Relaxed structures from a DFT study of anatase TiO2 with 1 Sc for Ti and 1 P for Ti in 16 formula units; lowest arrangement found, stress-free

They can include metastable forms, forms that only their symmetry keeps from distorting, and reference structures, such as a clean host or a free molecule. Many lattices were held, and may come from another functional. Learned potentials proposed many of the starting structures, and made any amorphous part.

A crystal, started in the anatase structure (32 O, 1 P, 1 Sc and 14 Ti atoms), loosely relaxed in PBEsol with the lattice free:
48
Lattice="7.5064 0.0017 -0.0334 0.0017 7.6207 -0.0048 -0.0421 -0.006 9.6864" pbc="T T T"
Ti 7.446 0.021 -0.001
O 3.647 1.942 0.31
O 3.903 5.749 0.306
O 7.36 5.75 0.346
O 0.059 1.941 0.355
O 3.798 0.04 1.91
O 7.437 0.022 1.932
O 3.803 3.844 1.896
O 7.428 3.865 1.914
Ti 3.739 5.726 2.168
O 1.91 5.754 2.186
Ti 3.755 1.94 2.333
Ti 7.467 1.948 2.307
Ti 0.145 5.728 2.332
O 5.611 1.979 2.638
O 1.856 2.035 2.711
O 5.549 5.74 3.097
O 0.042 1.837 4.283
O 3.678 1.824 4.255
O 0.58 5.758 4.335
O 3.256 5.768 4.435
Ti 1.858 2.009 4.695
Sc 5.616 1.911 4.775
Ti 5.157 5.727 4.895
P 1.856 6.117 5.091
O 5.547 3.925 5.25
O 1.888 0.044 5.286
O 1.895 3.693 5.301
O 5.574 7.517 5.272
O 1.843 5.756 6.62
O 1.733 1.869 6.902
O 5.599 1.907 6.864
O 5.423 5.72 6.893
Ti 5.572 0.046 7.209
Ti 1.804 3.712 7.185
Ti 5.58 3.836 7.204
Ti 1.792 0.1 7.385
O 3.66 3.78 7.627
O 7.454 3.895 7.603
O 7.438 7.524 7.645
O 3.675 0.019 7.667
O 5.573 0.137 9.236
O 5.572 3.757 9.192
O 1.81 3.936 9.223
O 1.811 7.58 9.272
Ti 3.685 3.801 9.598
Ti 7.437 3.838 9.628
Ti 3.734 0.071 9.652

A crystal, started in the anatase structure (32 O, 1 P, 1 Sc and 14 Ti atoms), loosely relaxed in PBEsol with the lattice free:
48
Lattice="7.4794 -0.0029 0.0107 -0.003 7.6067 -0.0234 0.0135 -0.029 9.6942" pbc="T T T"
Ti 3.739 7.483 0.036
Ti 0.02 7.585 -0.019
O 7.408 1.856 0.404
O 0.06 5.669 0.428
O 3.66 5.701 0.409
O 3.78 1.846 0.655
O 7.386 -0.002 2.007
O 7.4 3.729 1.975
O 3.793 3.768 2.033
O 3.819 7.491 1.971
P 3.762 2.225 2.175
Ti 7.074 1.879 2.347
Ti 7.475 5.669 2.396
Ti 3.739 5.786 2.424
O 5.184 1.892 2.831
O 5.626 5.641 2.845
O 1.855 5.665 2.814
O 2.463 1.859 2.895
O 0.018 1.857 4.099
O 0.008 5.702 4.393
O 3.744 5.703 4.41
Ti 1.866 5.668 4.836
Ti 5.625 5.67 4.834
Ti 1.988 1.849 4.873
O 3.791 1.877 5.035
Ti 5.579 1.853 5.017
O 1.805 3.767 5.196
O 5.722 3.78 5.234
O 1.822 7.58 5.229
O 5.701 7.569 5.261
O 1.713 1.863 6.805
O 1.956 5.695 6.791
O 5.53 5.696 6.818
O 5.805 1.866 6.881
Ti 1.859 3.763 7.169
Ti 5.649 3.812 7.213
Ti 1.882 7.577 7.214
Ti 5.62 7.547 7.261
O 3.748 3.732 7.494
O 0.018 3.972 7.591
O 3.751 0.076 7.698
O 0.019 7.475 7.696
O 1.8 3.59 9.134
O 5.691 3.706 9.153
O 5.61 7.51 9.249
O 1.893 0.006 9.277
Sc 3.737 3.772 9.547
Ti 0.02 3.761 9.637

A crystal, started in the anatase structure (32 O, 1 P, 1 Sc and 14 Ti atoms), loosely relaxed in PBEsol with the lattice free:
48
Lattice="7.5217 -0.0003 0.0043 -0.0003 7.5098 -0.017 0.0054 -0.02 9.5527" pbc="T T T"
Ti 0.012 7.493 -0.011
Ti 3.766 0.001 0.104
Sc 3.765 3.757 0.11
O 7.513 1.875 0.391
O 0.003 5.634 0.396
O 3.765 5.725 0.614
O 3.744 1.8 0.783
O 0.007 -0.002 1.983
O 0.007 3.76 1.971
O 3.763 3.596 2.238
O 3.77 0.121 2.271
Ti 7.42 1.896 2.306
Ti 0.006 5.635 2.396
P 3.712 1.959 2.457
Ti 3.764 5.784 2.523
O 2.013 1.863 2.72
O 5.536 1.869 2.687
O 1.877 5.634 2.819
O 5.655 5.631 2.824
O 3.781 1.879 4.151
O 7.52 1.849 4.256
O 0.004 5.642 4.385
O 3.766 5.639 4.459
Ti 1.859 1.856 4.714
Ti 5.662 1.858 4.752
Ti 1.867 5.6 4.799
Ti 5.66 5.602 4.799
O 1.864 3.724 5.141
O 5.668 3.728 5.149
O 1.887 0.004 5.183
O 5.642 0.002 5.191
O 1.94 1.859 6.708
O 5.612 1.86 6.714
O 1.894 5.634 6.757
O 5.651 5.635 6.765
Ti 1.902 0.004 7.176
Ti 5.64 -0.004 7.19
Ti 1.917 3.731 7.166
Ti 5.629 3.74 7.178
O 0.012 3.733 7.504
O 3.772 3.746 7.506
O 0.012 0.018 7.586
O 3.771 0.017 7.663
O 1.844 3.702 9.093
O 5.698 3.705 9.098
O 1.902 0.001 9.181
O 5.639 0.004 9.184
Ti 0.015 3.748 9.498

A crystal, started in the anatase structure (32 O, 1 P, 1 Sc and 14 Ti atoms), relaxed in PBEsol with the lattice free:
48
Lattice="7.6526 -0.0003 -0.0044 -0.0004 7.4121 -0.0018 -0.0054 -0.0022 9.7085" pbc="T T T"
Ti 7.629 3.613 0.054
O 0.09 1.763 0.386
O 3.881 1.78 0.352
O 3.844 5.443 0.353
O 0.131 5.46 0.391
O 3.775 3.615 1.938
O 3.984 7.315 1.924
O 7.535 7.313 1.95
O 0.088 3.614 1.977
Ti 0.012 1.717 2.411
Ti 3.885 1.754 2.363
Ti 0.031 5.5 2.433
Ti 3.872 5.466 2.383
O 1.948 1.613 2.724
O 5.772 1.843 2.77
O 5.772 5.385 2.783
O 1.949 5.626 2.766
O 0.019 1.705 4.339
O 3.878 1.724 4.329
O 3.874 5.499 4.345
O 0.023 5.517 4.358
Ti 1.965 1.837 4.615
O 1.933 3.616 4.591
Ti 1.97 5.451 4.691
Ti 5.77 1.742 4.751
Ti 5.771 5.485 4.752
O 5.751 3.612 5.215
O 5.75 7.319 5.199
O 1.963 7.322 5.289
O 5.83 1.749 6.767
O 1.908 2.249 6.778
O 1.92 4.956 6.759
O 5.817 5.476 6.773
Ti 5.699 3.612 7.18
Sc 1.961 0.115 7.255
Ti 5.789 7.317 7.279
P 1.577 3.623 7.456
O 0.023 3.61 7.678
O 3.997 3.593 7.706
O 0.014 7.328 7.706
O 3.92 7.34 7.687
O 1.933 3.604 8.998
O 5.793 7.294 9.25
O 5.835 3.632 9.288
O 1.967 7.349 9.343
Ti 3.965 3.61 9.59
Ti 0.067 7.305 9.623
Ti 3.869 7.304 9.619

A crystal, started in the anatase structure (32 O, 1 P, 1 Sc and 14 Ti atoms), relaxed in r2SCAN+rVV10 with the lattice free:
48
Lattice="7.6644 -0.0004 -0.0077 -0.0004 7.4156 -0.0025 -0.0096 -0.0031 9.6857" pbc="T T T"
Ti 7.635 3.614 0.054
O 3.884 1.782 0.344
O 3.846 5.445 0.344
O 0.087 1.765 0.379
O 0.13 5.462 0.385
O 3.766 3.616 1.936
O 4.002 7.318 1.921
O 7.539 7.317 1.947
O 0.102 3.615 1.976
Ti 0.015 1.717 2.407
Ti 3.89 1.756 2.356
Ti 0.032 5.503 2.427
Ti 3.877 5.467 2.374
O 1.951 1.602 2.717
O 5.782 1.853 2.757
O 5.781 5.377 2.768
O 1.952 5.642 2.756
O 0.02 1.707 4.334
O 3.884 1.729 4.322
O 3.88 5.499 4.336
O 0.023 5.52 4.351
Ti 1.971 1.841 4.61
O 1.936 3.62 4.565
Ti 5.781 1.743 4.737
Ti 1.975 5.453 4.679
Ti 5.781 5.487 4.738
O 5.762 3.613 5.196
O 5.759 7.322 5.176
O 1.968 7.327 5.268
O 5.842 1.749 6.755
O 1.898 2.262 6.765
O 1.913 4.953 6.752
O 5.824 5.479 6.759
Sc 1.959 0.094 7.237
Ti 5.706 3.613 7.159
Ti 5.793 7.32 7.259
P 1.559 3.625 7.437
O 0.018 3.615 7.653
O 4.008 3.592 7.68
O 0.009 7.326 7.685
O 3.922 7.342 7.662
O 1.928 3.604 8.967
O 5.797 7.296 9.228
O 5.837 3.634 9.276
O 1.966 7.351 9.329
Ti 3.956 3.61 9.558
Ti 0.064 7.307 9.601
Ti 3.872 7.307 9.597

A crystal, started in the anatase structure (32 O, 1 P, 1 Sc and 14 Ti atoms), relaxed in LDA with the lattice free:
48
Lattice="7.5764 -0.0004 -0.009 -0.0004 7.3565 -0.002 -0.0113 -0.0025 9.6198" pbc="T T T"
Ti 7.559 3.587 0.039
O 3.844 1.767 0.346
O 3.813 5.405 0.347
O 0.098 1.754 0.379
O 0.133 5.419 0.385
O 3.717 3.588 1.912
O 3.946 7.262 1.909
O 7.445 7.261 1.924
O 0.088 3.588 1.958
Ti 3.838 1.743 2.341
Ti 0.013 1.71 2.386
Ti 3.827 5.428 2.357
Ti 0.028 5.459 2.404
O 1.925 1.599 2.7
O 5.711 1.842 2.74
O 5.711 5.334 2.749
O 1.926 5.583 2.732
O 0.017 1.687 4.307
O 3.835 1.714 4.294
O 0.02 5.485 4.322
O 3.832 5.459 4.306
Ti 1.942 1.807 4.591
O 1.902 3.589 4.564
Ti 5.712 1.733 4.707
Ti 1.945 5.402 4.652
Ti 5.712 5.44 4.707
O 5.694 3.585 5.162
O 1.942 7.273 5.228
O 5.686 7.265 5.153
O 5.768 1.74 6.707
O 1.894 2.219 6.712
O 1.904 4.943 6.7
O 5.756 5.431 6.71
Ti 5.633 3.585 7.118
Sc 1.938 0.075 7.185
Ti 5.728 7.262 7.198
P 1.583 3.596 7.382
O 0.03 3.586 7.598
O 3.924 3.571 7.621
O 0.008 7.265 7.63
O 3.878 7.275 7.61
O 1.912 3.579 8.926
O 5.767 3.602 9.181
O 5.733 7.247 9.167
O 1.944 7.293 9.259
Ti 3.908 3.584 9.505
Ti 0.059 7.253 9.538
Ti 3.832 7.253 9.531
